Calculations on the (11-20) surface of Mg2STe in R3m (10.6 Å film) with HISS+SOC yield an EA of 2.92 eV.